Computed values

cubic BiPtLu (#215) by DFT-PBEsol (remark: doubtful) → density of states within about 0.4 eV of the Fermi level 0.557 states/eV per atom
Ba8Bi2AsP (Amm2) by PBEsol+D3(BJ) → density of states within about 0.4 eV of the Fermi level 0.614 states/eV per atom
Y10Ge3Si3 (P-62m) by rev-vdW-DF2 → density of states within about 0.4 eV of the Fermi level 0.648 states/eV per atom
cubic Nb₂LiO₄ (#227) by WC → density of states within about 0.4 eV of the Fermi level 0.415 states/eV per atom
monoclinic CoMnTa₆C₈ (#12), +1% (100) biaxial strain by DFT-PBEsol → density of states within about 0.4 eV of the Fermi level 0.476 states/eV per atom, energy relative to the unstrained cell 3.319 meV/atom, mean in-plane stress, positive in tension 5.374 GPa
cubic Be₄TeSe₇ (#216) by DFT-r2SCAN (remark: doubtful) → density of states within about 0.4 eV of the Fermi level 0.553 states/eV per atom
monoclinic Sn₂Si₄C₅Ge (#6), ε_[100] = -2.4%, uniaxial by DFT-PBEsol → density of states within about 0.4 eV of the Fermi level 0.094 states/eV per atom, energy relative to the unstrained cell 4.463 meV/atom, uniaxial stress, positive in tension -4.320 GPa
monoclinic Ti₃HfSi₄ (#11) by DFT-PBEsol → density of states within about 0.4 eV of the Fermi level 0.381 states/eV per atom, energy relative to the Pm order with 30% unlike pairs 3.075 meV/atom
tetragonal PdFe₂Ru (#123), at p = 2 GPa by DFT-r2SCAN (remark: doubtful) → density of states within about 0.4 eV of the Fermi level 0.696 states/eV per atom, largest spin moment on one atom 3.396 μB
hexagonal ReMo₂WSe₈ (#187), -1% (0001) biaxial strain by PBE+D3(BJ) (remark: doubtful: the average over energy may be far from the value at the Fermi level itself, and can even change the other way) → density of states within about 0.4 eV of the Fermi level 0.243 states/eV per atom
monoclinic Nb₈CN₇ (#12), ε_[100] = +1%, uniaxial by LDA (VWN) → density of states within about 0.4 eV of the Fermi level 0.283 states/eV per atom
hexagonal Ga₄Ti₅ (#193), ε_[0001] = +2%, uniaxial by DFT-r2SCAN → density of states within about 0.4 eV of the Fermi level 1.001 states/eV per atom, energy relative to the unstrained cell 3.358 meV/atom, uniaxial stress, positive in tension 3.640 GPa
orthorhombic Ni₂CoFeB₄ (#25), Pmm2 ordered phase, 60% dissimilar pairs by LDA (VWN) → density of states within about 0.4 eV of the Fermi level 0.509 states/eV per atom, spin polarisation near the Fermi level -8.56 %, largest spin moment on one atom 0.959 μB
trigonal Cu₄Mg₂S₃Te₃ (#156) by DFT (LDA) → density of states within about 0.4 eV of the Fermi level 0.531 states/eV per atom
TaRu6N7 (R-3) by optB88-vdW (remark: doubtful: the average over energy may be far from the value at the Fermi level itself, and can even change the other way) → density of states within about 0.4 eV of the Fermi level 0.493 states/eV per atom
orthorhombic Al₂Co (#70) by PW91 → density of states within about 0.4 eV of the Fermi level 0.617 states/eV per atom